Task: estimate the rev-vdW-DF2 result for Al(CH₃)₃I adsorbed on the Al/Cu-terminated (101) surface of θ-CuAl₂.
Answer: shortest bond from adsorbate I to surface Al 2.71 Å, shortest bond from adsorbate I to surface Cu 2.87 Å, longest Al-C bond length within the adsorbate 2.01 Å and Al-I bond length within the adsorbate 2.97 Å